PBEsol gives a (11-20) slab of CuGaSSe [#156] (7.7 Å thin film) an IP of 5.17 eV. PBE+D3(BJ) gives a freestanding sheet of SnPtSe4 [#10] (1 monolayer) an IP of 5.42 eV. LDA predicts that a freestanding sheet of SbVC2 [#160] (2-layer stack) (remark: doubtful) has an IP of 6.10 eV. vdW-DF-C09 predicts that a freestanding sheet of BiAs2Sb3Se4Te5 (remark: doubtful) has an IP of 4.79 eV. HSE06 gives a (11-20) slab of Zr2IrAuSn2 [#160] (4.5 Å thin film) (remark: doubtful: the step to a band edge, which was taken from another method's bands, may not hold here) an IP of 4.24 eV. PBE predicts that the (11-20) surface of HgZnS2 [P3m1] (5.9 Å film) has an IP of 5.97 eV. PBEsol predicts that a (100) slab of Ga2AlAs2Sb [#31] (8.2 Å thin film) has an IP of 4.96 eV. r2SCAN+rVV10 gives a freestanding sheet of SnPb3O4 [#107] (1 monolayer) (remark: doubtful) an IP of 4.53 eV. PBE+D3(BJ) predicts that a sheet of SiP2 [Pbam] (2 layers) has an IP of 5.21 eV. PBE gives a (11-20) slab of GaAlNAs [#160] (3.5 Å thin film) an IP of 5.43 eV. LDA gives the point defect Se_Cd⁰ (site 2 of 2) in a sheet of Cd2AsPSe6 (simulation box of 30 atoms) (remark: doubtful) an IP of 5.58 eV. LDA predicts that a (11-20) slab of LaYO3 [#164] (5.6 Å thin film) has an IP of 4.09 eV.